germanium(IV) selenide (GeSe₂) in I4̄2d, In-for-Ge substitution (In_Ge), on 1 of 16 sublattice sites / HSE06 / substitution energy 0.70 eV
Cd2HgO3 in R-3m, Tl substituting for Cd, 1 in 8 / SevenNet-0 (machine-learned potential) / substitution energy 0.70 eV
Na₄CoO₄ in P1̄, Cl-for-O substitution (Cl_O) (site 4 of 4), on 1 of 16 sublattice sites / r2SCAN+rVV10 (remark: not the ground state) / substitution energy 0.26 eV
distrontium stannate (Sr₂SnO₄) in P4₂/ncm, Br-for-O substitution (Br_O) (site 3 of 3), on 1 of 16 sublattice sites / PBEsol+D3(BJ) (remark: doubtful: it includes the strain energy of another functional's geometry) / substitution energy 3.36 eV
TiCr₂ in Fd3̄m, Mn-for-Cr substitution (Mn_Cr), on 1 of 16 sublattice sites / HSE06 / substitution energy 0.41 eV
PtIn2 in Fm-3m, Hf substituting for Pt, 1 in 8 / vdW-DF-C09 (remark: doubtful: it includes the strain energy of another functional's geometry) / substitution energy 3.07 eV
La₃Ir₇Rh₂ in C2/m, Co-for-Rh substitution (Co_Rh), on 1 of 6 sublattice sites / r2SCAN+rVV10 (remark: doubtful: it includes the strain energy of another functional's geometry) / substitution energy 0.39 eV
Sc₄P₃Te in P6₃/mmc, Se-for-P substitution (Se_P) (site 1 of 2), on 1 of 18 sublattice sites / MS1 (remark: doubtful: it includes the strain energy of another functional's geometry) / substitution energy -0.46 eV
Si4C in C2, Bi substituting for Si (site 4 of 5), 1 in 32 / r2SCAN / substitution energy 2.49 eV
Sr₃CaAg₄ in P4/mmm, Cd-for-Ag substitution (Cd_Ag), on 1 of 16 sublattice sites / r2SCAN+SOC (remark: doubtful: it includes the strain energy of another functional's geometry) / substitution energy -0.13 eV
Ag₇Al₃ in P1̄, Zn-for-Al substitution (Zn_Al) (next to 12 Ag), on 1 of 9 sublattice sites / vdW-DF2 (remark: doubtful: it includes the strain energy of another functional's geometry) / substitution energy 0.05 eV
Ca₂Au₄Zn₃Ga in C222, Ag-for-Au substitution (Ag_Au) (site 3 of 3), on 1 of 12 sublattice sites / MACE-MPA-0 (machine-learned potential) / substitution energy 0.84 eV
MoSi2-type Au₂Al, Cu-for-Al substitution (Cu_Al), on 1 of 9 sublattice sites / HSE06 / substitution energy 0.75 eV
Mg2Zn3Ga4 in Fmmm, Cd substituting for Ga, 1 in 16 / PBEsol / substitution energy 0.06 eV
ZrIrSn in P6̄2c, Mn-for-Ir substitution (Mn_Ir) (10-fold site), on 1 of 12 sublattice sites / PBEsol (remark: doubtful) / substitution energy 1.81 eV
NiSiP₂ in P3m1, Sb-for-Si substitution (Sb_Si), on 1 of 9 sublattice sites / PET-OMAD-S (machine-learned potential) / substitution energy 1.32 eV